Simulation summary

When gaseous HCOCl (name: formyl chloride) is calculated with binary-encounter-Bethe (BEB) theory on Hartree-Fock orbitals with an ωB97M-V threshold (remark: not checked against measurements), the peak position of the electron-impact ionization cross section is 84 eV.
We ran binary-encounter-Bethe (BEB) theory on Hartree-Fock orbitals with an ωB97M-V threshold on gaseous SiCl4 (name: silicon tetrachloride) (remark: not checked against measurements) and found that its peak position of the electron-impact ionization cross section is 72 eV.
When gaseous CHF2OCH3 (name: difluoromethyl methyl ether) is calculated with binary-encounter-Bethe (BEB) theory on Hartree-Fock orbitals with an ωB97M-V threshold (remark: not checked against measurements), the peak position of the electron-impact ionization cross section is 104 eV.
When gaseous CH2FCH2 (name: 2-fluoroethyl radical) is calculated with binary-encounter-Bethe (BEB) theory on Hartree-Fock orbitals with an ωB97M-V threshold (remark: not checked against measurements), the peak position of the electron-impact ionization cross section is 90 eV.
When gaseous SiFCl (name: chlorofluorosilylene) is calculated with binary-encounter-Bethe (BEB) theory on Hartree-Fock orbitals with an ωB97M-V threshold (remark: not checked against measurements), the peak position of the electron-impact ionization cross section is 74 eV.
When gaseous OAc (name: the neutral radical of the acetato ligand) is calculated with binary-encounter-Bethe (BEB) theory on Hartree-Fock orbitals with an ωB97M-V threshold (remark: not checked against measurements), the peak position of the electron-impact ionization cross section is 94 eV.
When gaseous MeN=CH2 (name: N-methylmethanimine) is calculated with binary-encounter-Bethe (BEB) theory on Hartree-Fock orbitals with an ωB97M-V threshold (remark: not checked against measurements), the peak position of the electron-impact ionization cross section is 78 eV.
We ran binary-encounter-Bethe (BEB) theory on Hartree-Fock orbitals with an ωB97M-V threshold on gaseous SnH2F2 (name: difluorodihydridotin) (remark: not checked against measurements) and found that its peak position of the electron-impact ionization cross section is 93 eV.
We ran binary-encounter-Bethe (BEB) theory on Hartree-Fock orbitals with an ωB97M-V threshold on gaseous CH3CF3 (name: 1,1,1-trifluoroethane) (remark: not checked against measurements) and found that its peak position of the electron-impact ionization cross section is 110 eV.
When gaseous GeF4 (name: germanium tetrafluoride) is calculated with binary-encounter-Bethe (BEB) theory on Hartree-Fock orbitals with an ωB97M-V threshold (remark: not checked against measurements; its ionization threshold is unsure), the peak position of the electron-impact ionization cross section is 120 eV.
When gaseous SF3 (name: sulfur trifluoride) is calculated with binary-encounter-Bethe (BEB) theory on Hartree-Fock orbitals with an ωB97M-V threshold (remark: not checked against measurements), the peak position of the electron-impact ionization cross section is 114 eV.
We ran binary-encounter-Bethe (BEB) theory on Hartree-Fock orbitals with an ωB97M-V threshold on gaseous SMe (name: methanethiyl radical) (remark: not checked against measurements) and found that its peak position of the electron-impact ionization cross section is 66 eV.
When gaseous C5Me5H (name: pentamethylcyclopentadiene) is calculated with binary-encounter-Bethe (BEB) theory on Hartree-Fock orbitals with an ωB97M-V threshold (remark: not checked against measurements), the peak position of the electron-impact ionization cross section is 74 eV.
When gaseous H2O (name: water) is calculated with binary-encounter-Bethe (BEB) theory on Hartree-Fock orbitals with an ωB97M-V threshold (remark: not checked against measurements), the peak position of the electron-impact ionization cross section is 95 eV.
When gaseous SF5 (name: sulfur pentafluoride) is calculated with binary-encounter-Bethe (BEB) theory on Hartree-Fock orbitals with an ωB97M-V threshold (remark: not checked against measurements), the peak position of the electron-impact ionization cross section is 127 eV.
When gaseous SnH2 (name: tin dihydride) is calculated with binary-encounter-Bethe (BEB) theory on Hartree-Fock orbitals with an ωB97M-V threshold (remark: not checked against measurements), the peak position of the electron-impact ionization cross section is 48 eV.
When gaseous n-C4H10 (name: butane) is calculated with binary-encounter-Bethe (BEB) theory on Hartree-Fock orbitals with an ωB97M-V threshold (remark: not checked against measurements), the peak position of the electron-impact ionization cross section is 74 eV.
When gaseous CF2Cl (name: chlorodifluoromethyl radical) is calculated with binary-encounter-Bethe (BEB) theory on Hartree-Fock orbitals with an ωB97M-V threshold (remark: not checked against measurements), the peak position of the electron-impact ionization cross section is 97 eV.
We ran binary-encounter-Bethe (BEB) theory on Hartree-Fock orbitals with an ωB97M-V threshold on gaseous GeCl (name: chlorogermylidyne radical) (remark: not checked against measurements) and found that its peak position of the electron-impact ionization cross section is 57 eV.
We ran binary-encounter-Bethe (BEB) theory on Hartree-Fock orbitals with an ωB97M-V threshold on gaseous SiF3 (name: silicon trifluoride) (remark: not checked against measurements; may be wrong, to judge by measurements) and found that its peak position of the electron-impact ionization cross section is 113 eV.
When gaseous N2H (name: diazenyl radical) is calculated with binary-encounter-Bethe (BEB) theory on Hartree-Fock orbitals with an ωB97M-V threshold (remark: not checked against measurements), the peak position of the electron-impact ionization cross section is 90 eV.